Calculated properties

Cu₂MoSe₄ (Aem2) was studied in DFT-LDA, where its DOS near E_F (about ±0.4 eV) equals 0.534 states/eV per atom.

Within DFT-LDA, Fe₅Co₄Si₃ (Imm2) is found to have a DOS near E_F (about ±0.4 eV) of 0.857 states/eV per atom, a spin polarisation near the Fermi level of -36.07 % and a max. atomic spin moment m_s of 2.564 Bohr magnetons.